- the reaction CH3C(O)O* → CH2C(O)O* + H* on Co(0001): RPBE//rev-vdW-DF2 (remark: not checked against measurements) reaction energy (each species adsorbed separately) 1.09 eV
- Al-doped rutile TiO2 with 2 Al replacing Ti and 1 O vacancy per 16 formula units, (101) layer lattice-matched by strain to MoO2, lowest in energy of the arrangements tried, space group P1, parent rutile cell axes, single domain under constant strain at 0 K: r2SCAN+rVV10 with PBEsol's Born charges and ε∞ (remark: this method missed its lab check; the rutile cell can't hold a distortion that may lower it; for one orientation of the dopants; the cell is polar, so this may be a frozen ferroelectric's response; undoped rutile TiO2 comes out much too soft) mean static permittivity 124, static permittivity normal to the film 105, static permittivity along a 112, static permittivity along b 134, static permittivity along c 126
- a-InGaZnO4 (cooling rate 3 K/ps), O atom (bonded to 1 In, 2 Ga and 1 Zn; 3.70 Å from the defect) at an O vacancy (charge +2; the missing O was bonded to 3 In; nearest metals In at 1.9 Å, In at 2.3 Å, In at 2.3 Å, Ga at 3.0 Å and Ga at 3.5 Å): HSE06 on r2SCAN geometries (remark: such values missed their lab check; a learned potential made the glass) quadrupole coupling C_Q of ¹⁷O -1.73 MHz
- α-cristobalite SiO2(101) surface with 4.9 single silanol groups per nm², band of the scissor of CH2 bonded to two C (mixed with the antisymmetric deformation of CH3 bonded to C; one mode per cell) at the reacting site after the step O-H* + Si(nPr)Cl3 → O-Si(nPr)Cl2* + HCl, 1.6 nm² surface cell: rev-vdW-DF2 (remark: such values missed their lab check in r2SCAN+rVV10; the product may have lower forms) harmonic wavenumber 1434 cm-1
- thermal TiSi ALD on Si-terminated TiSi(210) (b < c < a) using a TiBr4/SiH3Cl pulse sequence, doses: 10 Pa for 2 s then 100 Pa for 10 s, with 5 s purges: a mean-field microkinetic model on r2SCAN+rVV10//rev-vdW-DF2 (worse than guessing on published processes) (remark: this model missed its lab check; no growth of TiSi; that may be false, as this functional puts deposition too far uphill) net Si growth per cycle (400 °C) 0.00 atoms/nm², net Ti growth per cycle (400 °C) 0.00 atoms/nm²
- the reaction Si2H6* + F* → SiH3SiH2* + HF* on Ru/Si-terminated CsCl-type RuSi(110): rev-vdW-DF2 Si-H distance in the transition state (breaking bond) 2.28 Å, H-F distance in the transition state (forming bond) 1.41 Å, magnitude of the transition state's imaginary frequency (rigid slab) 905 cm-1, net Bader charge on the adsorbate in the transition state 0.03 e, zero-point correction to the forward barrier -0.10 eV
- amorphous Al2O3 on amorphous InGaZnO4, Ga atom (bonded to 3 O at 1.78 to 1.95 Å and 1 N at 1.93 Å; bonded to the added N; 4.1 Å into the amorphous InGaZnO4 from the interface) at an O vacancy with added N (charge +2; spin moment 1 μB; 2.6 Å into the amorphous InGaZnO4 from the interface) in a stack: HSE06 ΔSCF (remark: atoms' shifts narrowly missed their lab check; one small model of the interface; the mean of any spin-split line; includes a wider rearrangement of the stack; atoms move off their sites) core-level Ga 2p binding-energy shift (relative to the same atom without the defect) 0.17 eV
- In-Ga-Zn oxide (amorphous, 2:1:1 metal atomic ratio), Zn atom (bonded to 4 O; 2.55 Å from the defect) at interstitial H (charge -1; as a hydroxyl; nearest metals In at 2.5 Å, Zn at 2.6 Å, Ga at 2.6 Å, In at 2.6 Å and In at 3.0 Å): LAK on r2SCAN geometries (remark: such values missed their lab check; a learned potential made the glass; it may ionize in a larger cell; metals trap two of the electrons, and in HSE06 such forms are almost never as stable as charge +1; includes a lasting rearrangement of the glass) quadrupole coupling C_Q of ⁶⁷Zn -12.0 MHz
- Ge dangling bond with two Ge and one O back bonds near the Ge(001)/GeO2 interface, 0.9 Å into the Ge from interface 1, total charge 0, reaction: Ge-H + H′2 → Ge-H′ + HH′: HSE06 hybrid DFT (remark: one path at one site in one model; an end point may not be fully relaxed; more than one step, with one saddle converged; not checked against measurements) forward barrier 2.55 eV, reverse barrier 2.74 eV
- monoclinic HfO2, complex formed by N incorporated on the O sublattice and an interstitial H atom, charge -1, spin 1/2, on the O site with 3 Hf at a mean 2.08 Å, about C1 symmetry, nucleus: Hf with 7 O at 2.02 to 2.26 Å, 3.31 Å from the atom with the most spin: PBEsol on HSE06 geometries (remark: this charge is never the stable one) net spin on the atom (in its Voronoi cell) 0.071 electrons
- solution-phase equilibrium C6H6O2 + [Hf(OH)2(H2O)6]²⁺ ⇌ [Hf(C6H5O2)(OH)(H2O)5]²⁺ + 2 H2O (solvent: water), ligand, in any protonation state: catecholate: ωB97M-V/SMD//B3LYP-D4 with 12 explicit outer waters (remark: not checked against measurements, and ωB97M-V/SMD's mean absolute error on binding constants is 1.8 log units) log10 of the equilibrium constant at 25 °C 3.5, standard Gibbs energy of reaction at 25 °C -19.7 kJ/mol
- a-In-Ga-O (cation ratio In:Ga = 3:1), O atom (of a hydroxyl; neighbours In at 2.21 Å (which has 6 O), In at 2.25 Å (6 O), In at 2.41 Å (7 O); H at 0.973 Å; 0.97 Å from the defect) at interstitial H (charge +1; as a hydroxyl; nearest metals In at 2.7 Å, In at 2.8 Å, In at 2.8 Å, Ga at 3.0 Å and In at 3.2 Å): r2SCAN with half a core hole (remark: such values missed their lab check; a learned potential made the glass; includes a lasting rearrangement of the glass) shift of the onset of the O K-edge absorption (relative to the same atom without the defect) 2.10 eV, shift of the centroid of the O K-edge absorption (relative to the same atom without the defect) 1.31 eV
- N dangling bond (backed by two Si) with added H near the interface of SiO2 on Si3N4, d_int = 0.4 Å (in a-Si3N4, from interface #1): r2SCAN meta-GGA (remark: one site in one model; a lower structure may be missing; not checked against measurements) binding energy (positive if bound) relative to a free H atom (charge 0 before and after) 4.93 eV, binding energy (positive if bound) relative to a free H atom (Fermi level at the VBM of amorphous Si3N4) 4.93 eV, binding energy (positive if bound) relative to a free H atom (Fermi level at mid-gap of amorphous Si3N4) 3.41 eV, binding energy (positive if bound) relative to a free H atom (Fermi level at the CBM of amorphous Si3N4) 1.63 eV
- gaseous ScFCl2, name: dichlorofluoroscandium: ωB97M-V//ωB97X-D3(BJ) Cl 3p share of the orbital emptied by vertical ionization 97 %, root-mean-square radius of the orbital emptied by vertical ionization 2.3 Å
- gas-phase dissociation AlH(OiPr)⁺ → AlH⁺ + OiPr: ωB97M-V//ωB97X-D3(BJ) (remark: not checked against measurements) dissociation energy at 0 K 4.96 eV
- In-Ga-Zn oxide (amorphous, 4:2:3 metal atomic ratio), In atom (bonded to 5 O at 2.03 to 2.31 Å), defect-free quenched configuration #4: LAK on r2SCAN geometries (remark: such values missed their lab check, which had only other elements; a learned potential made the glass) quadrupole coupling C_Q of ¹¹⁵In 234 MHz
- clean Si(100)-p(2×2) with buckled dimers, S atom (in C2H5S; bonded to C, and to Si of the surface) of reacted EtSH (split into C2H5S (on Si) and H (on Si)), 0.85 nm⁻² coverage: PBEsol ΔSCF on r2SCAN+rVV10 geometries (remark: not checked against measurements; other products may be lower) core-level S 2p3/2 binding-energy shift (relative to S bonded to H and C in gaseous EtSH) -2.03 eV
- a-In-Ga-O (cation ratio In:Ga = 1:2), O atom (bonded to 2 In and 1 Ga at 2.01 to 2.11 Å), defect-free quenched configuration #1: r2SCAN meta-GGA (remark: such values missed their lab check; a learned potential made the glass) quadrupole coupling C_Q of ¹⁷O 5.15 MHz, field-gradient asymmetry η 0.13
- clean (010) face of orthorhombic NiSi (Pnma, shortest axis b), N atom (bonded to O, and to Si and Ni of the surface) of intact adsorbed NO, 0.89 nm⁻² coverage: r2SCAN ΔSCF on r2SCAN+rVV10 geometries (remark: its lab check passed, but had no case like this; the thin slab distorts; the surface is metastable, as it has a lower form; at best metastable, as a reacted form is lower) core-level N 1s binding energy (from the Fermi level, calibrated to one measured line) 397.88 eV
- Mg-doped zincblende GaN (12.5% cation substitution) with charge-compensating vacancies on 4.17% of the N sites, stress-free, Ga42Mg6N46 SQS supercell, one configuration: HSE06 on r2SCAN+rVV10 geometries (remark: not checked against measurements) energy relative to the wurtzite phase 35.1 meV per formula unit
- O vacancy near the interface of a-Al2O3 on In2O3(001) in the bixbyite (Ia-3) structure, 7.3 Å into the bixbyite In2O3 from interface 1, total charge +1, reaction: H in the O vacancy → the vacancy + H on a nearby anion: HISS (remark: one path at one site in one model; not checked against measurements) forward barrier 1.95 eV, reverse barrier 0.80 eV, reaction energy (final less initial state) 1.15 eV
- gaseous CoI2: PBE0-D3(BJ) (remark: spin-orbit coupling is treated only roughly) dipole moment 0.00 D, HOMO energy -7.90 eV, theoretical HOMO-LUMO gap 4.06 eV, zero-point energy 3.6 kJ/mol, standard entropy at 298 K 321 J/(mol K)
- second transition state in the aqueous oxidation of the Si-H bond of Si(SiH3)(OH)2-H (a cluster model of silicon) by H2O2, 3 further explicit waters, etchant at 1 mol/L, multistep oxidation; at this point: H-O forms, Si-H breaks, O-O breaks and H transfer: ωB97M-V/SMD//B3LYP-D4 Si-H Wiberg bond order (bond to the leaving group) 0.55, intrinsic atomic orbital charge on the central Si 1.32 e, intrinsic atomic orbital charge on the leaving H -0.20 e
- diamond (C), complex formed by a B substitutional and an interstitial H atom, net charge 0, C1 with pseudo-Cs symmetry: r2SCAN meta-GGA bond length H-C (at the defect) 1.126 Å, bond length B-H (at the defect) 1.194 Å, net spin moment 0 μB
- the gas-phase dissociative electron attachment e⁻ + CuF → Cu + F⁻: ωB97M-V//ωB97X-D3(BJ) (remark: not checked against measurements) thermochemical threshold energy at 0 K 0.88 eV
- Ru(0001) surface under thermal ALD of Ru with Ru(PF3)5, HI and H2 supplied in turn, doses: 10 Pa for 2 s then 100 Pa for 10 s then 100 Pa for 10 s, with 5 s purges: a mean-field microkinetic model on RPBE//rev-vdW-DF2 (worse than guessing on published processes) (remark: this model missed its lab check; no growth of Ru; that may be false, as this functional puts deposition too far uphill) net Ru growth per cycle (100 °C) 0.00 atoms/nm², net Ru growth per cycle (200 °C) 0.00 atoms/nm², net Ru growth per cycle (300 °C) 0.00 atoms/nm², net Ru growth per cycle (400 °C) 0.00 atoms/nm²
- hydroxylated monoclinic ZrO2(-111), with 4.5 bridging OH per nm², surface Zr atom (bonded to 7 O, and to N of the adsorbate; 1.2 Å below the adsorbate-free surface's top heavy atom) beside the adsorbed product of the step O-H* + SiH2(NEt2)2 → O-SiH2(NEt2)* + HNEt2, coverage 0.75 per nm²: r2SCAN ΔSCF on r2SCAN+rVV10 geometries (remark: its lab check passed, but had no case like this; its calibration, in a metal, may not carry over; the product may have lower forms; less sure for a transition metal in a compound) core-level Zr 3d5/2 binding energy (from the vacuum level of the adsorbate-free surface, calibrated to one measured line) 186.50 eV
- isolated system of one neutral chromium atom and one neutral iridium atom, head-on approach along the lowest potential curve found, at the stated c.m. energy: scalar-relativistic ωB97M-V (remark: not checked against measurements; lacks spin-orbit coupling, which matters here) distance of closest approach (at 1 eV) 1.699 Å, distance of closest approach (at 3 eV) 1.607 Å, distance of closest approach (at 10 eV) 1.454 Å, distance of closest approach (at 30 eV) 1.279 Å, distance of closest approach (at 100 eV) 1.059 Å
- reaction Hf(NH3)CpCl2* → Hf(NH3)CpCl* + Cl* on Hf/N-terminated HfN(100): harmonic transition-state theory on rev-vdW-DF2 (remark: this method missed its lab check on barriers; the program warned about an electronic state) log10 of the forward rate constant in s⁻¹ (200 °C) 9.0, log10 of the forward rate constant in s⁻¹ (300 °C) 9.7, log10 of the forward rate constant in s⁻¹ (400 °C) 10.2, log10 of the backward rate constant in s⁻¹ (300 °C, per site at unit coverages) 8.9
- second transition state in the aqueous cleavage of the Si-N bond of Si(OH)3-NHSiH3 (a cluster model of silicon nitride) by HF with HCl, 3 further explicit waters, etchant at 1 mol/L, its parts already together, associative path; at this point: Si-N breaks: B3LYP-D4/C-PCM Si-N distance (bond to the leaving group) 2.420 Å, magnitude of the imaginary frequency 152 cm-1
- w-ZnO:Cd with Cd at 33.3% of cation sites, zero stress, single Zn32Cd16O48 SQS, homogeneous polarization switching via the nonpolar h-BN-like phase: r2SCAN meta-GGA (remark: the same calculation in r2SCAN+rVV10 missed its lab check; real films switch at far lower fields) intrinsic coercive field from the path's steepest slope (forward) 15.0 MV/cm, intrinsic coercive field from the path's steepest slope (backward) 15.3 MV/cm
- the aqueous equilibrium [TiO(H2O)5]²⁺ + HSO4⁻ + H⁺ ⇌ [Ti(SO4)(H2O)5]²⁺ + H2O, ligand, in any protonation state: sulfate: PBE0-D3(BJ)/SMD//B3LYP-D4 with 12 explicit outer waters (remark: not checked against measurements, and ωB97M-V/SMD's mean absolute error on binding constants is 1.8 log units; a species may have a lower form) log10 of the equilibrium constant at 25 °C -5.7